Relaxed structures from a DFT study of the Te vacancy at the Cd core of the 30° Shockley partial in CdTe (F-43m)

They can include metastable forms and reference structures, such as a clean host or a free molecule. Learned potentials proposed many of the starting structures, and made any amorphous part.

The defect in the dipole's cell (Cd288Te287, charge +2), relaxed in r2SCAN:
575
Lattice="24.8616 -22.7179 1.0841 23.4425 22.7179 -1.3517 0 0 18.5481" pbc="T T T"
Cd 33.177 11.886 -0.665
Te 14.422 10.781 -0.632
Te 19.813 7.059 -0.49
Te 27.886 7.098 -0.459
Cd 22.486 8.001 -0.452
Cd 30.537 8.079 -0.532
Te 22.48 10.848 -0.483
Te 30.519 10.897 -0.55
Cd 17.106 11.724 -0.534
Cd 25.156 11.805 -0.486
Te 17.142 14.599 -0.512
Te 25.176 14.644 -0.452
Cd 27.854 15.622 -0.5
Cd 27.944 4.274 -0.368
Cd 19.844 15.537 -0.448
Te 27.894 18.452 -0.415
Te 19.943 18.389 -0.318
Cd 22.636 19.383 -0.344
Cd 33.463 0.548 -0.154
Cd 17.443 0.375 -0.063
Cd 25.498 0.479 -0.15
Te 20.347 -4.245 0.122
Cd 31.045 -3.356 0.105
Cd 22.999 -3.303 0.054
Te 36.687 -4.247 0.224
Te 33.895 -8.069 0.267
Te 17.76 -8.025 0.345
Cd 15.035 -3.238 0.34
Cd 36.559 -7.167 0.372
Cd 12.413 -7.064 0.616
Te 9.735 -8.023 0.735
Te 12.393 -4.271 0.691
Cd 39.386 -3.275 0.685
Cd 7.135 -3.275 0.851
Te 47.607 -0.493 0.869
Te 39.596 -0.438 0.91
Cd 44.977 0.487 0.945
Te 7.231 -0.443 0.968
Cd 4.6 0.506 1.094
Te 4.868 3.34 1.33
Cd 7.593 4.251 1.34
Cd 39.959 4.416 1.345
Te 7.651 7.109 1.443
Te 39.929 7.207 1.412
Cd 37.218 0.801 1.579
Te 13.117 3.178 1.616
Te 37.255 3.543 1.647
Cd 10.371 7.958 1.557
Cd 34.535 8.149 1.622
Te 34.531 10.951 1.643
Te 15.767 7.025 1.744
Cd 13.068 11.758 1.656
Cd 15.777 4.154 1.784
Te 31.902 7.124 1.777
Cd 18.445 7.962 1.825
Te 18.453 10.826 1.792
Te 26.505 10.872 1.83
Cd 21.137 11.764 1.84
Cd 29.171 11.848 1.771
Te 29.18 14.672 1.811
Te 21.261 3.307 1.927
Te 29.312 3.296 1.946
Cd 31.928 4.312 1.854
Te 23.858 7.084 1.871
Cd 26.522 8.04 1.857
Te 21.165 14.615 1.872
Cd 23.851 15.58 1.872
Cd 26.602 19.408 1.92
Cd 13.595 0.304 1.984
Cd 23.92 4.247 1.955
Te 23.916 18.42 1.971
Cd 29.507 0.477 2.143
Te 26.87 -0.486 2.169
Te 34.869 -0.513 2.15
Cd 21.496 0.481 2.162
Te 18.866 -0.481 2.25
Cd 24.413 -18.432 2.448
Te 24.369 -4.251 2.374
Te 32.501 -4.264 2.411
Cd 18.993 -3.303 2.445
Cd 27.025 -3.315 2.368
Te 21.722 -19.407 2.523
Te 24.471 -15.598 2.531
Cd 27.159 -14.654 2.505
Te 27.171 -11.809 2.525
Cd 29.854 -10.892 2.544
Te 21.774 -8.019 2.541
Te 29.838 -8.036 2.495
Cd 24.439 -7.084 2.483
Cd 35.189 -3.377 2.498
Cd 19.18 -14.596 2.628
Te 35.246 -11.878 2.629
Cd 21.818 -10.844 2.571
Cd 32.51 -7.128 2.572
Te 16.36 -4.278 2.624
Te 19.142 -11.785 2.669
Te 37.956 -8.067 2.673
Cd 16.414 -7.084 2.671
Cd 13.769 -10.834 2.849
Te 13.748 -8.029 2.916
Cd 40.653 -7.161 2.87
Te 40.714 -4.287 2.963
Cd 43.438 -3.353 3.046
Cd 11.119 -3.271 3.037
Cd 8.411 -7.065 3.061
Te 8.436 -4.25 3.151
Te 43.597 -0.508 3.236
Te 11.186 -0.467 3.325
Cd 8.578 0.539 3.266
Cd 41.003 0.545 3.26
Te 3.273 -0.47 3.408
Cd 0.636 0.491 3.465
Te 41.19 3.339 3.636
Te 8.947 3.35 3.665
Cd 38.588 8.148 3.743
Cd 11.719 4.168 3.865
Te 11.703 7.042 3.897
Te 35.901 7.238 3.935
Cd 35.847 4.454 3.974
Te 14.413 10.825 3.983
Cd 33.178 11.89 3.969
Te 17.213 3.282 4.144
Cd 14.399 7.938 4.052
Cd 30.535 8.084 4.091
Te 30.519 10.902 4.082
Cd 17.096 11.759 4.098
Te 17.126 14.63 4.107
Cd 27.858 15.62 4.139
Te 33.287 3.329 4.173
Cd 19.878 4.221 4.239
Te 19.82 7.07 4.156
Te 27.888 7.095 4.17
Cd 22.496 8.003 4.191
Te 22.488 10.847 4.159
Cd 25.164 11.806 4.154
Te 25.179 14.643 4.186
Cd 19.827 15.557 4.182
Te 27.905 18.45 4.227
Te 25.299 3.307 4.282
Cd 27.944 4.268 4.253
Te 19.883 18.409 4.275
Cd 22.587 19.38 4.282
Te 14.9 -0.498 4.495
Te 22.864 -0.474 4.486
Te 30.868 -0.503 4.473
Cd 25.503 0.483 4.47
Cd 33.467 0.53 4.451
Cd 17.521 0.471 4.575
Cd 28.413 -18.439 4.739
Te 28.417 -4.261 4.683
Cd 22.997 -3.301 4.681
Cd 31.082 -3.336 4.711
Te 25.713 -19.395 4.762
Cd 20.441 -18.413 4.847
Te 28.487 -15.593 4.82
Cd 31.188 -14.68 4.85
Cd 25.826 -10.87 4.842
Te 25.793 -8.03 4.803
Cd 28.46 -7.105 4.801
Te 20.352 -4.254 4.762
Te 36.649 -4.222 4.812
Te 20.471 -15.592 4.936
Cd 23.155 -14.637 4.853
Te 23.148 -11.806 4.885
Te 31.207 -11.82 4.862
Cd 33.903 -10.936 4.942
Te 33.913 -8.053 4.873
Cd 20.423 -7.075 4.863
Cd 15.02 -3.275 4.944
Cd 17.8 -10.842 4.996
Te 17.764 -8.031 4.985
Cd 36.59 -7.115 4.966
Te 15.119 -11.768 5.157
Cd 12.416 -7.071 5.252
Cd 39.351 -3.361 5.274
Te 9.735 -8.018 5.372
Te 12.389 -4.269 5.351
Cd 7.146 -3.279 5.484
Te 39.583 -0.49 5.548
Te 47.587 -0.495 5.501
Te 7.25 -0.446 5.592
Cd 44.954 0.481 5.565
Cd 4.618 0.507 5.731
Cd 12.489 0.3 5.826
Te 4.881 3.34 5.967
Cd 7.61 4.247 5.996
Cd 39.956 4.411 5.962
Te 39.928 7.203 6.045
Te 7.658 7.106 6.087
Cd 37.226 0.792 6.191
Te 13.034 3.17 6.183
Cd 10.381 7.941 6.234
Te 37.253 3.537 6.271
Cd 34.532 8.162 6.259
Te 34.531 10.963 6.28
Cd 13.06 11.774 6.278
Cd 15.744 4.063 6.439
Te 15.744 6.967 6.373
Te 31.895 7.146 6.408
Te 18.441 10.816 6.416
Cd 29.177 11.84 6.411
Te 29.181 14.665 6.449
Cd 31.91 4.338 6.459
Te 23.868 7.082 6.511
Cd 18.411 7.945 6.461
Cd 26.533 8.036 6.491
Te 26.51 10.868 6.469
Cd 21.125 11.759 6.471
Te 21.156 14.613 6.495
Cd 23.844 15.58 6.505
Te 21.275 3.304 6.57
Te 29.302 3.305 6.579
Cd 23.933 4.246 6.596
Te 23.9 18.422 6.59
Cd 26.592 19.405 6.551
Te 26.853 -0.483 6.802
Te 34.86 -0.489 6.786
Cd 21.512 0.476 6.795
Cd 29.486 0.485 6.762
Te 18.881 -0.473 6.884
Te 24.353 -4.255 7.006
Cd 35.165 -3.355 7.028
Cd 27.002 -3.313 6.965
Cd 24.404 -18.434 7.083
Cd 27.155 -14.654 7.137
Te 29.834 -8.036 7.122
Cd 24.437 -7.087 7.118
Cd 32.504 -7.122 7.148
Te 32.482 -4.257 7.052
Cd 18.983 -3.299 7.068
Te 21.714 -19.412 7.156
Te 24.467 -15.6 7.165
Te 27.168 -11.81 7.16
Cd 29.851 -10.892 7.17
Cd 21.816 -10.846 7.206
Te 21.772 -8.022 7.182
Cd 19.179 -14.599 7.263
Te 35.247 -11.889 7.265
Te 19.142 -11.788 7.307
Te 37.946 -8.054 7.3
Cd 16.417 -7.067 7.301
Te 16.352 -4.265 7.257
Cd 13.769 -10.824 7.485
Cd 40.645 -7.158 7.501
Te 13.753 -8.02 7.555
Te 40.69 -4.282 7.601
Cd 8.409 -7.068 7.703
Cd 43.42 -3.354 7.666
Cd 11.083 -3.209 7.671
Te 8.426 -4.255 7.794
Cd 41.005 0.548 7.841
Te 43.594 -0.51 7.873
Cd 8.644 0.431 7.907
Te 3.27 -0.471 8.035
Cd 0.629 0.488 8.089
Te 11.234 -0.477 8.161
Te 8.929 3.287 8.313
Te 41.185 3.338 8.26
Cd 38.591 8.157 8.371
Cd 11.703 4.022 8.524
Te 11.708 6.949 8.548
Cd 35.855 4.466 8.589
Te 35.903 7.25 8.568
Te 14.417 10.802 8.589
Cd 33.18 11.887 8.612
Cd 14.382 7.912 8.669
Cd 30.541 8.078 8.74
Te 30.522 10.897 8.725
Cd 17.099 11.747 8.725
Te 17.123 14.624 8.735
Te 17.201 3.234 8.787
Te 33.269 3.4 8.796
Te 19.818 7.059 8.78
Te 27.89 7.098 8.814
Cd 22.492 8 8.822
Te 22.483 10.847 8.79
Cd 25.16 11.803 8.787
Te 25.178 14.641 8.816
Cd 19.831 15.546 8.811
Cd 27.856 15.619 8.773
Te 25.306 3.304 8.926
Cd 19.851 4.206 8.864
Cd 27.949 4.273 8.893
Te 19.89 18.401 8.885
Te 27.895 18.45 8.861
Cd 22.596 19.38 8.912
Te 14.861 -0.546 8.956
Cd 33.41 0.618 9.005
Te 22.86 -0.475 9.132
Te 30.848 -0.499 9.097
Cd 25.499 0.478 9.113
Cd 17.446 0.377 9.213
Te 28.344 -4.277 9.306
Cd 23 -3.303 9.324
Cd 30.978 -3.341 9.292
Te 25.709 -19.398 9.394
Cd 28.41 -18.444 9.369
Te 25.789 -8.037 9.44
Cd 28.459 -7.121 9.43
Te 20.348 -4.243 9.396
Te 36.641 -4.216 9.401
Cd 20.438 -18.417 9.479
Te 28.479 -15.597 9.453
Cd 31.175 -14.681 9.48
Cd 23.154 -14.642 9.489
Te 23.144 -11.811 9.521
Te 31.199 -11.819 9.495
Cd 25.82 -10.877 9.476
Te 33.89 -8.066 9.473
Cd 20.421 -7.065 9.501
Te 20.47 -15.596 9.571
Cd 33.898 -10.954 9.564
Cd 17.801 -10.833 9.631
Te 17.761 -8.022 9.619
Cd 36.543 -7.128 9.566
Cd 15.04 -3.236 9.616
Te 15.12 -11.76 9.791
Cd 12.415 -7.063 9.891
Cd 39.336 -3.282 9.877
Te 9.737 -8.023 10.011
Te 12.398 -4.27 9.967
Cd 7.136 -3.275 10.127
Te 47.591 -0.496 10.135
Te 39.609 -0.452 10.184
Te 7.231 -0.443 10.24
Cd 44.958 0.48 10.196
Cd 4.599 0.505 10.366
Te 4.869 3.339 10.604
Cd 7.594 4.251 10.612
Cd 39.954 4.425 10.578
Te 7.652 7.11 10.714
Te 39.928 7.214 10.677
Cd 37.246 0.82 10.766
Cd 10.371 7.961 10.827
Te 13.118 3.182 10.89
Te 37.249 3.557 10.9
Cd 34.54 8.152 10.905
Te 34.533 10.954 10.922
Cd 13.086 11.728 10.886
Cd 34.694 -3.099 10.983
Te 15.765 7.035 11.007
Te 18.451 10.828 11.046
Cd 29.175 11.844 11.047
Cd 15.777 4.161 11.054
Cd 31.922 4.329 11.134
Te 23.862 7.084 11.147
Te 31.902 7.139 11.06
Cd 18.446 7.962 11.09
Cd 26.526 8.038 11.13
Te 26.508 10.87 11.105
Cd 21.136 11.769 11.107
Te 21.165 14.622 11.127
Te 29.181 14.67 11.085
Cd 23.855 15.582 11.137
Te 21.266 3.307 11.202
Te 29.307 3.314 11.225
Cd 23.925 4.246 11.23
Te 23.896 18.423 11.225
Cd 26.587 19.407 11.187
Cd 13.596 0.306 11.259
Te 26.856 -0.486 11.445
Te 34.809 -0.342 11.375
Cd 21.501 0.48 11.437
Cd 29.479 0.499 11.385
Te 18.87 -0.48 11.526
Cd 27.017 -3.314 11.635
Cd 24.405 -18.437 11.717
Te 24.363 -4.253 11.651
Te 32.334 -4.308 11.666
Cd 18.999 -3.302 11.722
Te 21.713 -19.414 11.789
Te 24.464 -15.603 11.803
Cd 27.153 -14.662 11.775
Te 27.159 -11.817 11.797
Cd 29.84 -10.907 11.805
Cd 21.818 -10.844 11.842
Te 21.774 -8.02 11.815
Te 29.824 -8.047 11.764
Cd 32.508 -7.193 11.755
Cd 24.439 -7.085 11.755
Cd 19.181 -14.594 11.895
Te 35.245 -11.868 11.899
Te 19.142 -11.783 11.941
Te 37.969 -8.063 11.887
Cd 16.416 -7.082 11.946
Te 16.365 -4.276 11.9
Cd 13.771 -10.831 12.126
Te 13.75 -8.027 12.192
Cd 40.69 -7.206 12.163
Te 40.682 -4.305 12.191
Cd 8.411 -7.066 12.336
Cd 43.45 -3.371 12.275
Cd 11.12 -3.271 12.311
Te 8.437 -4.25 12.426
Te 43.606 -0.522 12.511
Cd 8.577 0.538 12.539
Cd 41.051 0.603 12.467
Te 11.186 -0.467 12.598
Te 3.266 -0.47 12.677
Cd 0.626 0.487 12.729
Te 8.946 3.35 12.939
Te 41.191 3.378 12.887
Cd 38.593 8.144 13.014
Cd 11.716 4.169 13.137
Te 11.7 7.045 13.169
Te 35.908 7.225 13.214
Te 14.405 10.826 13.248
Cd 33.179 11.89 13.248
Cd 35.869 4.44 13.25
Cd 14.399 7.932 13.321
Te 17.211 3.285 13.414
Te 19.818 7.072 13.424
Cd 30.537 8.083 13.379
Te 22.485 10.851 13.427
Te 30.52 10.901 13.362
Cd 17.103 11.714 13.367
Cd 25.162 11.807 13.425
Te 17.169 14.597 13.373
Cd 27.856 15.621 13.41
Te 33.291 3.355 13.464
Cd 19.878 4.222 13.51
Cd 27.943 4.273 13.539
Te 27.888 7.098 13.451
Cd 22.494 8.006 13.462
Te 25.176 14.645 13.455
Cd 19.868 15.564 13.454
Te 19.875 18.416 13.536
Te 27.897 18.451 13.493
Cd 22.59 19.38 13.547
Te 25.301 3.307 13.562
Cd 33.399 0.566 13.737
Te 14.901 -0.497 13.77
Te 22.866 -0.474 13.765
Te 30.824 -0.471 13.753
Cd 17.52 0.473 13.847
Cd 25.504 0.484 13.755
Te 25.704 -19.399 14.032
Cd 28.406 -18.448 14.01
Te 20.358 -4.254 14.04
Te 28.396 -4.265 13.968
Cd 23.004 -3.302 13.964
Cd 31.026 -3.274 13.998
Cd 20.452 -18.4 14.112
Te 28.475 -15.603 14.093
Cd 31.177 -14.708 14.123
Cd 23.159 -14.633 14.127
Te 31.173 -11.844 14.136
Cd 25.824 -10.87 14.117
Te 33.832 -8.088 14.149
Te 25.796 -8.029 14.078
Cd 20.424 -7.075 14.138
Cd 28.463 -7.111 14.078
Te 20.473 -15.582 14.208
Te 23.147 -11.803 14.159
Cd 33.863 -11.001 14.215
Cd 15.022 -3.274 14.218
Cd 17.801 -10.843 14.27
Te 17.765 -8.032 14.259
Cd 36.588 -7.878 14.272
Te 15.12 -11.772 14.431
Cd 12.416 -7.072 14.528
Te 9.735 -8.019 14.648
Te 12.39 -4.27 14.626
Cd 40.155 -3.139 14.634
Cd 7.14 -3.28 14.754
Te 47.592 -0.496 14.776
Te 39.682 -0.385 14.838
Cd 44.964 0.487 14.841
Te 7.247 -0.446 14.864
Cd 4.613 0.506 15.001
Cd 12.488 0.299 15.099
Te 4.878 3.338 15.24
Cd 39.966 4.405 15.24
Cd 7.609 4.242 15.272
Te 39.927 7.197 15.32
Te 7.655 7.102 15.364
Cd 37.263 0.763 15.541
Te 13.031 3.17 15.455
Cd 10.378 7.933 15.512
Cd 34.536 8.153 15.537
Te 37.266 3.506 15.555
Te 15.739 6.968 15.647
Te 34.532 10.954 15.556
Cd 13.087 11.69 15.599
Cd 15.741 4.063 15.71
Te 31.9 7.134 15.694
Cd 18.411 7.934 15.735
Te 18.442 10.805 15.694
Te 26.506 10.871 15.743
Cd 21.125 11.757 15.743
Cd 29.173 11.843 15.686
Te 29.176 14.668 15.723
Te 21.271 3.306 15.844
Cd 31.92 4.325 15.777
Te 23.863 7.085 15.784
Cd 26.527 8.039 15.769
Te 21.164 14.614 15.775
Cd 23.852 15.581 15.781
Cd 26.591 19.406 15.821
Te 29.305 3.311 15.867
Cd 23.929 4.249 15.872
Te 23.899 18.424 15.858
Te 34.866 -0.497 16.046
Te 26.856 -0.485 16.088
Cd 21.51 0.477 16.071
Cd 29.48 0.497 16.089
Te 18.88 -0.474 16.157
Te 24.366 -4.252 16.289
Te 32.439 -4.305 16.312
Cd 18.982 -3.299 16.342
Cd 27.018 -3.314 16.277
Te 21.71 -19.408 16.426
Cd 24.403 -18.435 16.355
Te 24.466 -15.6 16.44
Cd 27.154 -14.658 16.414
Te 27.162 -11.813 16.436
Te 29.831 -8.042 16.403
Cd 24.439 -7.085 16.396
Cd 19.178 -14.6 16.538
Te 35.245 -11.89 16.543
Cd 29.843 -10.901 16.457
Cd 21.817 -10.846 16.483
Te 21.774 -8.021 16.457
Cd 32.512 -7.189 16.514
Te 16.351 -4.268 16.531
Te 19.142 -11.788 16.582
Cd 16.416 -7.07 16.575
Te 37.991 -8.114 16.652
Cd 13.771 -10.83 16.761
Te 13.753 -8.026 16.83
Cd 40.721 -7.234 16.771
Cd 11.08 -3.21 16.942
Cd 8.405 -7.068 16.977
Te 40.814 -4.348 17.006
Cd 43.54 -3.368 17.01
Cd 34.865 -3.163 16.977
Te 8.421 -4.254 17.065
Te 43.633 -0.517 17.161
Cd 8.641 0.428 17.18
Cd 41.072 0.593 17.201
Te 3.273 -0.471 17.309
Te 11.231 -0.478 17.433
Cd 0.634 0.491 17.367
Te 8.927 3.285 17.588
Te 41.202 3.376 17.552
Cd 38.592 8.143 17.653
Cd 11.701 4.017 17.798
Te 11.706 6.943 17.824
Te 35.906 7.227 17.842
Cd 35.864 4.443 17.885
Cd 14.383 7.894 17.956
Te 17.197 3.232 18.059
Te 33.294 3.334 18.088
Cd 19.846 4.205 18.139
Te 14.858 -0.549 18.228
Te 25.302 3.304 18.2
Te 22.859 -0.474 18.408
Te 30.876 -0.518 18.385
Cd 28.41 -18.444 18.643
Te 28.393 -4.271 18.603
Te 25.708 -19.395 18.667
Te 28.479 -15.597 18.729
Te 25.795 -8.032 18.715
Cd 28.464 -7.116 18.723
Cd 20.461 -18.4 18.761
Te 20.476 -15.583 18.848
Cd 31.175 -14.682 18.759
Cd 23.161 -14.634 18.766
Te 23.149 -11.804 18.797
Te 31.2 -11.82 18.774
Cd 25.825 -10.871 18.758
Cd 20.419 -7.066 18.775
Cd 33.899 -10.959 18.854
Cd 17.8 -10.837 18.907
Te 15.121 -11.771 19.067
